DFT (PBEsol) run on ordered WGe0.2Si1.8 (Imm2), ε_[010] = -3.6%, uniaxial finished: DOS near EF (about ±0.4 eV) = 0.166 states/eV per atom, strain energy = 21.79 meV per atom, uniaxial stress (tension positive) = -14.30 GPa
DFT (PBE) run on Zr3NbTi4Si8 (Pmm2), -1.6% (001) biaxial strain finished: DOS near EF (about ±0.4 eV) = 0.581 states/eV per atom, strain energy = 6.131 meV per atom, mean in-plane stress σ∥ (positive = tensile) = -3.720 GPa